First-principles data

Q: What does PBEsol give for α-manganese sulfate?
A: The theoretical E_g is 1.22 eV.

Task: estimate the PBEsol result for MnFe₄Co₄Ni (No. 99) (uniaxially strained by -3% along [110]).
Answer: theoretical E_g 0.00 eV

Task: estimate the PBEsol+DMFT result for VW3Se7Te (P3m1).
Answer: theoretical E_g 0.00 eV

Q: What does HSE06 give for mercury(II) cyanamide (No. 14) (at 8 GPa)?
A: The theoretical E_g is 2.77 eV.

Q: What does PBEsol give for ZrNb₃N₄ (No. 221) (at the lattice parameters of ZrSc₃N₄)?
A: The theoretical E_g is 0.00 eV.

Q: What does rev-vdW-DF2 give for Bi₃SbS₂Te₄ (No. 160) (under biaxial strain of -2.4% in the (0001) plane)?
A: The theoretical E_g is 0.62 eV.

Task: estimate the HISS result for Zr₂AlB (No. 166).
Answer: theoretical E_g 0.00 eV

Task: estimate the HSE06 result for Co₅CuAl₆ (No. 65).
Answer: theoretical E_g 0.00 eV

Q: What does HSE06 give for RuNiCu9Al (P3m1)?
A: The theoretical E_g is 0.00 eV.

Task: estimate the HISS result for Ni₃CuAl₂ (No. 156) (under biaxial strain of +2.4% in the (112̄0) plane).
Answer: theoretical E_g 0.00 eV

Q: What does TPSSh give for NaMnBi (No. 129)?
A: The theoretical E_g is 1.17 eV.

Q: What does DD-r²SCANH give for C26H17I2NO4 (P-1)?
A: The theoretical E_g is 5.21 eV.

Task: estimate the HSE06 result for La2RhAl4Ge2 (I4/mmm).
Answer: theoretical E_g 0.00 eV

Q: What does HISS give for a two-dimensional structure of TiSnTeS₃?
A: The theoretical E_g is 0.00 eV.

Task: estimate the HSE06 result for NaHgPS₄ (No. 82).
Answer: theoretical E_g 3.28 eV

Q: What does evGW0@r²SCAN give for dolomite CaMgC2O6 (R-3) (+0.8% uniaxial strain along [11-20])?
A: The theoretical E_g is 9.18 eV.

Q: What does vdW-DF-cx give for MgCdSe₂ (No. 38) ((100) biaxial strain, ε_∥ = +1%, ε_⊥ = 0)?
A: The theoretical E_g is 1.45 eV.

Task: estimate the PBEsol result for bilayer nickelate La326 (under biaxial strain of +2.4% in the (001) plane).
Answer: theoretical E_g 0.00 eV

Q: What does HSE06 give for LuIn₃C₃ (No. 194)?
A: The theoretical E_g is 0.99 eV.

Q: What does evGW0@r²SCAN give for Cs₂SnBrCl₃I₂ (No. 8)?
A: The theoretical E_g is 3.83 eV.

Q: What does PBEsol+DMFT give for HfTi3MoS10 (P3m1) (on the lattice of HfTi3MoSe10)?
A: The theoretical E_g is 0.00 eV.

Q: What does r2SCAN give for K₄Au₄SnGe (No. 5) (at the lattice parameters of K₄Au₄SnPb)?
A: The theoretical E_g is 0.00 eV.

Task: estimate the PBEsol result for sodium trichloride (No. 166) (uniaxially strained by -0.5% along [11̄00]).
Answer: theoretical E_g 2.19 eV

Q: What does r2SCAN give for AgAl₃P₂Se₂ (No. 115) (at the lattice parameters of AgAl₃As₂Se₂)?
A: The theoretical E_g is 1.77 eV.